First-principles data

According to r²SCAN, Ti4MoIr3 (100) [I4/mmm, tetragonal] (8.8-Å-thick slab) has a surface energy of 2.41 J/m². According to r²SCAN, the (110) surface of Mg4ZnSn3 [P4/mmm] (4.5 Å film) has a surface energy of 0.58 J/m². At the LDA level, a 2D slab of ZrBrCl [R3m, rhombohedral] (layer count 1) (remark: doubtful) shows an electron affinity of 3.37 eV. According to PBEsol+D3(BJ), Au2C3SeS2 [P-1, triclinic] (remark: doubtful: it includes the strain energy of another functional's geometry) has a formation energy of 0.29 eV per atom. According to HSE06, CoNi2Sn4 (001) [C2/m, monoclinic] (5.0-Å-thick slab) (remark: doubtful) has a density of states within about 0.2 eV of the Fermi level of 0.440 states/eV per atom. At the r²SCAN level, BaZnAlSi2 (100) [I-4m2, tetragonal] (4.4-Å-thick slab) shows a work function of 3.31 eV. At the r²SCAN level, a neutral Cu antisite on the Ti site in TiNi2CuAl2 [Amm2, orthorhombic] (24 atoms/cell) shows a mean outward shift of the defect site's first shell of neighbours of -0.001 Å and a largest shift of a host atom of 0.089 Å. At the TM level, Cd substituting for Mg in Mg3Ir2CuIn3 [P-62m] (1 in 9) (remark: doubtful: it includes the strain energy of another functional's geometry) shows a substitution energy of 0.57 eV. According to SevenNet-l3i5 (machine-learned potential), a neutral native N interstitial in ordered Sc0.125In0.75Ga0.125N [Pm, monoclinic] (supercell size: 32 atoms, reference: pure elements) (remark: doubtful) has a formation energy of 1.22 eV. At the PBEsol level, a Pt substitutional on Au (site 1 of 2) in AuCuSn2 [P-1, triclinic] (substituted fraction x = 1/6) shows a density of states within about 0.4 eV of the Fermi level of 0.340 states/eV per atom. According to r²SCAN, an Ag substitutional on Mn in MgMnHfSe4 [Imma, orthorhombic] (substituted fraction x = 1/4) has a lattice constant a of 7.718 Å, a lattice constant b of 7.793 Å, a lattice constant c of 11.49 Å, a mean distance from the doped site to its 6 nearest neighbours of 2.826 Å and a change in volume per atom of 0.346 %. At the SOGGA level, Sn substituting for As (next to 1 Al and 3 In) in InAlAsSb [P3m1] (1 in 8) shows a calculated gap between filled and empty levels of 0.000 eV. According to r²SCAN, a Ga substitutional on Sn in ordered PbSnSe1.5Te0.5 [Pmmm, orthorhombic] (substituted fraction x = 1/8) (remark: doubtful) has a substitution energy of 0.36 eV. According to HSE06, S substituting for C in LuB2C [Pbam] (1 in 8) (remark: doubtful: it includes the strain energy of another functional's geometry) has a substitution energy of 1.97 eV. At the r²SCAN level, Cd2TaN3 [C2/m, monoclinic] shows a formation energy of -0.28 eV per atom. At the r2SCAN+rVV10 level, a vanadium substitutional on Nb (site 2 of 3) in ordered Ta0.25Nb0.75N [Pmm2, orthorhombic] (with 16.7% vanadium) shows a density of states within about 0.4 eV of the Fermi level of 0.214 states/eV per atom. According to r²SCAN, La3Al4Ge2 (010) [C2/m, monoclinic] (6.5-Å-thick slab) (remark: doubtful: it includes the strain energy of another functional's geometry) has a surface energy of 1.18 J/m². According to PBEsol, a neutral Ga-on-Rh antisite in Sc4RhZnGa2 [R-3m] (32-atom cell, from the pure elements) has a formation energy of 0.48 eV. At the PBEsol level, a (10-10)-oriented film of MgSc2B6 (film thickness ca. 14 Å, Miller–Bravais indices {11-20} in the hexagonal parent, Y substitution at the outermost Sc positions) shows a density of states within about 0.2 eV of the Fermi level of 0.233 states/eV per atom. According to r2SCAN+rVV10, Sc2Mn2CSi2 [I4/mmm] has a calculated band gap of 0.00 eV. At the HSE06 level, a Sb substitutional on Cd in rock-salt CdS [Fm-3m, cubic] (with 25% antimony) (remark: doubtful) shows a net spin moment of the cell of 0.000 μB and a largest spin moment on one atom of 0.000 μB. According to MS-PBEl, Rh4CoAl5 (101) [P4/mmm, tetragonal] (11.6-Å-thick slab) has a net magnetic moment of 0.07 μB per atom. According to r2SCAN+D4, InGa4Al2P7 [R3m, rhombohedral] has a calculated widest gap near the Fermi level of 1.568 eV and a calculated gap between filled and empty levels of 1.568 eV. According to PBEsol+SOC, La2O3-type U2N3 (10-11) (8.3-Å-thick slab) has a calculated band gap of 0.00 eV. According to TM, a neutral missing N atom (site 6 of 7) in Al8N7P [Cm, monoclinic] (supercell size: 32 atoms, reference: pure elements) (remark: doubtful: it includes the strain energy of another functional's geometry) has a formation energy of 4.15 eV. According to HSE06, IrNi4 (101) [I4/m, tetragonal] (9.0-Å-thick slab) (remark: doubtful) has a work function of 4.40 eV. At the PBEsol level, the (010) surface of Ag2ZnF5 [Cmcm] (10.8 Å film) shows a work function of 7.10 eV. At the MACE-MPA-0 (machine-learned potential) level, LiLa2TaO6 [R-3, rhombohedral] shows a formation energy of -3.26 eV per atom. At the r²SCAN level, an In substitutional on Sb in Pt2SbSe3 [P-3, trigonal] (substituted fraction x = 1/6) shows a density of states within about 0.4 eV of the Fermi level of 0.357 states/eV per atom. At the MACE-MPA-0 (machine-learned potential) level, an Au substitutional on Ag in Co4AgAl5 [P4/mmm, tetragonal] (substituted fraction x = 1/4) shows a substitution energy of -0.49 eV. At the PBEsol+DMFT level, a Si substitutional on In (6-fold site) in CaMnIn4Se8 [R3m, rhombohedral] (substituted fraction x = 1/8) shows a largest lasting moment of a d shell in the paramagnet of 4.423 μB and a largest instantaneous moment of a d shell of 4.471 μB. At the MS-PBEl level, ordered In0.25Ga0.75Sb [P3m1, trigonal] shows a calculated gap between filled and empty levels of 0.000 eV.